an α-germanium telluride(11-20) slab (4.2 Å film) was studied in r²SCAN, where its average distance from each atom to its closest neighbor equals 2.771 Å, its distance between the top and bottom atomic planes of the slab equals 2.039 Å and its smallest interatomic separation equals 2.771 Å.
Within PBE+D3(BJ), Cs3RbAs4O8 (Pm) is found to have a hole conductivity effective mass (directional harmonic mean) of 3.617 m_0 and a formation energy referenced to the Pbcm phases of RbAsO2 and CsAsO2 of 3.764 meV atom⁻¹.